First-principles data

RPBE//r2SCAN+rVV10 gives the etch step *TaO + *F → TaOF(g) (the Ta is an adatom, and takes F from the terrace) on Ta(110) with 0.8 F per nm² on its terrace (1.23 nm² cell) (remark: not checked against measurements; a higher saddle may lie on the way) a reverse barrier from the adsorbed products of 0.76 eV and an effective activation energy Ea,eff (largest uphill climb from any state to a later one, desorption included) of 4.32 eV.